We ran DD-RSH-CAM on Cr on Hf's site in monoclinic HfO2 [P21/c] and found that its nearest-neighbour Cr–O distance, charge state -2 is 1.98 Å and its displacement of Cr from the lattice site in charge state -2 is 0.48 Å.